Calculated properties

With r2SCAN+rVV10, we obtain for CuGaTe2(110) [I-42d]/CdSe(110) [F-43m] (remark: this method missed its lab check) a conduction offset (film less substrate) of 0.96 eV. With HSE06, we obtain for InAs(110) [F-43m]/InP(110) [F-43m] (remark: this method missed its lab check) a conduction offset (film less substrate) of -0.67 eV. Measurements on the interface of InP with InAs find a conduction band offset of 0.5 eV (InP's edge is the higher). With HSE06, we obtain for AlAs(110) [F-43m]/CuInSe2(110) [I-42d] (remark: this method missed its lab check) a conduction offset (film less substrate) of 0.98 eV. Calculations on CuGaSe2(110) [I-42d]/Si(110) [Fd-3m] with HSE06 (remark: this method missed its lab check) yield a conduction offset (film less substrate) of -0.14 eV. With r2SCAN+rVV10, we obtain for AlP(110) [F-43m]/CuAlSe2(110) [I-42d] (remark: this method missed its lab check) a conduction offset (film less substrate) of -0.38 eV. Calculations on ZnS(100) [F-43m]/GaP(100) [F-43m], coincidence cell 2 with HSE06 (remark: this method missed its lab check) yield a conduction offset (film less substrate) of 0.51 eV. Calculations on F-43m CdS(100) on F-43m GaAs(100), fit 2 with r2SCAN+rVV10 with dielectric-dependent hybrid r2SCAN band edges (remark: this method missed its lab check) yield a conduction offset (film less substrate) of -0.15 eV. Calculations on GaAs(100) [F-43m]/BeTe(100) [F-43m], coincidence cell 2 with r2SCAN+rVV10 with dielectric-dependent hybrid r2SCAN band edges (remark: this method missed its lab check) yield a conduction offset (film less substrate) of -1.32 eV. Calculations on BeTe(110) [F-43m]/Si(110) [Fd-3m] with r2SCAN+rVV10 (remark: this method missed its lab check) yield a conduction offset (film less substrate) of 0.98 eV. With r2SCAN+rVV10 with dielectric-dependent hybrid r2SCAN band edges, we obtain for GaAs(100) [F-43m]/GaP(100) [F-43m], coincidence cell 2 (remark: this method missed its lab check) a conduction offset (film less substrate) of -0.45 eV. With r2SCAN+rVV10 with HSE06 band edges, we obtain for ZnTe(110) [F-43m]/GaSb(110) [F-43m] (remark: this method missed its lab check) a conduction offset (film less substrate) of 0.65 eV. When the interface of GaSb with ZnTe is measured, the conduction band offset is 1.25 eV (in size, crystalline ZnTe on GaSb(110), photoemission). With r2SCAN+rVV10 with HSE06 band edges, we obtain for AlAs(110) [F-43m]/GaAs(110) [F-43m] (remark: this method missed its lab check) a conduction offset (film less substrate) of 0.03 eV. Measurements on the interface of GaAs with AlAs find a conduction band offset of 0.29 eV (AlAs's edge is the higher, 300 K). With r2SCAN+rVV10 with dielectric-dependent hybrid r2SCAN band edges, we obtain for InSb(110) [F-43m]/CdTe(110) [F-43m] (remark: this method missed its lab check) a conduction offset (film less substrate) of -0.63 eV. Calculations on I-42d CuGaSe2(110) on I-42d CuInS2(110) with r2SCAN+rVV10 (remark: this method missed its lab check) yield a conduction offset (film less substrate) of 0.38 eV. With r2SCAN+rVV10, we obtain for AlP(110) [F-43m]/GaP(110) [F-43m] (remark: this method missed its lab check) a conduction offset (film less substrate) of -0.48 eV. With r2SCAN+rVV10 with HSE06 band edges, we obtain for SiC(110) [F-43m]/BP(110) [F-43m] (remark: this method missed its lab check) a conduction offset (film less substrate) of -1.39 eV.